Simulation summary

scalar-relativistic LDA run on isolated neutral Rb–Lu diatomic system, lowest electronic state found, classical scattering by the repulsive part of the potential, by centre-of-mass energy (remark: not checked against measurements) finished: σm at 100 eV = 5.06 Å², σm at 300 eV = 3.17 Å², σm at 1000 eV = 1.77 Å², σm at 3000 eV = 0.987 Å²
DFT-HSE06 run on an O vacancy in amorphous In-Ga-Zn oxide (In:Ga:Zn = 4:2:3), mean over 5 sites with 1 In + 1 Ga + 1 Zn around the O site, Fermi level at the conduction band minimum, against ½O2 (remark: a learned potential made the glass; not checked against measurements; some of its traps are shallow in r2SCAN, and may ionise in a larger cell) finished: E_f (q = 0) = 3.47 eV
r2SCAN+rVV10 run on a free-standing (011) film of 8 cation layers cut from polar orthorhombic (Pca21) HfO2, polar axis c, at -3% biaxial strain, with 1 × (OH⁻ added on the positive face and H⁺ added on the negative face) per 35 Å² cell (remark: not checked against measurements) finished: bulk energy difference ΔE (equally strained parent crystal minus unstrained monoclinic P21/c) = 125.4 meV per cation
DFT-r2SCAN run on interstitially incorporated Ti in amorphous Ta2N, relaxed from the largest voids, mean over sites (remark: not checked against measurements; a learned potential made the glass; the glass settled further at some sites) finished: solution energy referenced to bulk Ti = -0.83 eV
RPBE//rev-vdW-DF2 run on Pt(CH3)* → Pt* + CH3* on the Si-terminated PtSi(011) surface (b < a < c) (remark: the barrier may be too low, as DFT didn't follow the whole path; an earlier saddle may be higher) finished: ETS − EIS, with the adsorbed reactant as initial state = 0.46 eV
PBE0-D3(BJ)//ωB97X-D3(BJ) run on gas-phase ion-pair formation e⁻ + FeCpH → FeCp⁺ + H⁻ + e⁻ (remark: not checked against measurements) finished: thermochemical threshold at 0 K = 9.05 eV
r2SCAN+rVV10 run on 2×1-reconstructed Ge(001), otherwise Cl-terminated, reaction SiCl2(g) → SiCl2* (addition to dangling bonds; the Si atom bridges the two sites) at the two atoms of one dimer (bare Ge and bare Ge), 2.56 nm² cell finished: ΔZPE of reaction (separated reactants → product) = 0.07 eV
transition-state theory on r2SCAN+rVV10 run on α-cristobalite SiO2(101) with 4.9 single silanols per nm², reaction O-H* + B2H6 → O-B2H5* + H2 (first ligand exchange), 1.63 nm² cell (remark: this method missed its lab check on barriers; a lower path may exist; other bonds change too) finished: log10 of the rate constant in s⁻¹ from the adsorbed state at 300 °C = 3.8, log10 of the rate constant in s⁻¹ from the adsorbed state at 400 °C = 4.9
rev-vdW-DF2 run on reaction [IrCl3]2(g) → 2 Ir(s) + 3 Cl2(g) (remark: this method missed its lab check, putting depositions too far uphill) finished: reaction energy from total electronic energies = 1.34 eV, ΔrG at 200 °C, pi = 1 bar for every gas = 0.10 eV, ΔrG at 300 °C, pi = 1 bar for every gas = -0.14 eV, ΔrG at 400 °C, pi = 1 bar for every gas = -0.37 eV
rev-vdW-DF2 run on surface reaction H2* + Cl* → HCl* + H* on the Si-terminated Mo3Si(110) surface (remark: not checked against measurements) finished: reaction energy relative to isolated adsorbed species, without coadsorbate interactions = 1.06 eV
r2SCAN+rVV10 run on bare W(110) surface, reaction [C3H8N]* + HfCp(NMe2)3 → NMe2* + [C3H8N]Hf(C5H5)(NMe2)2* (HfCp(NMe2)3 = (cyclopentadienyl)tris(dimethylamido)hafnium) at a full inhibitor layer of trimethylamine (bound by NMe3 → C3H8N* + ½ H2; 3.4 per nm²), less one molecule per cell,, 1.48 nm² cell finished: Bader charge on the reacting W atom in the transition state = 0.39 e, Bader charge on the reacting Hf atom in the transition state = 2.32 e
scalar-relativistic r2SCAN run on isolated neutral Be–Te diatomic system, lowest electronic state found, head-on collision, by centre-of-mass energy (remark: not checked against measurements) finished: r_min(E = 1000 eV) = 0.3746 Å, r_min(E = 3000 eV) = 0.2333 Å